Simulation summary

compound, symmetry, system, functional, remark, result
BaMg3La2, P4/mmm, "neutral O interstitial, 24-atom cell, from the pure elements", optB88-vdW, doubtful: it includes the strain energy of another functional's geometry, energy of formation -5.5 eV
MnLiCs2H6, P-3m1, -, DFT (PBEsol), -, Voigt–Reuss–Hill shear modulus 10.57 GPa; aggregate Young's modulus Y (VRH) 26.51 GPa; second-order elastic constant C11 35.28 GPa; second-order elastic constant C12 13.88 GPa
Ti4O5, I4/m, "H on the O site (HO) (4-fold site), sublattice concentration 1/20", DFT (PBEsol), -, substitution energy 5.3 eV
HgMnSe2, R-3m, "(11-20) facet, slab thickness = 8.4 Å", DFT (r2SCAN), -, electronic density of states near the Fermi level (within about 0.2 eV) 0.248 states/eV per atom; spin polarization near the Fermi level 68.96 %; highest spin magnetic moment among all atomic sites 3.654 μB
WTa2ZrC4, I-4m2, -, DFT (PBEsol), -, minimum optical phonon frequency ω_min at the Γ point (imaginary modes negative) 112.8 1/cm
GaCuIrV, -, "film, in (110) orientation,, thickness of about 10 Å, with substitution of the outermost Cu by Mn", DFT (PBEsol), doubtful, workfunction 4.8 eV
Sn2CoZr6, P-62m, "neutral Zr-on-Sn antisite (ZrSn), 27-atom host supercell", optB86b-vdW, -, electronic density of states near the Fermi level (within about 0.4 eV) 1.058 states/eV per atom
V4InC2Sb, P-6m2, "Hg substituting for In, 1 in 4", DFT (LDA), -, electronic density of states near the Fermi level (within about 0.4 eV) 0.803 states/eV per atom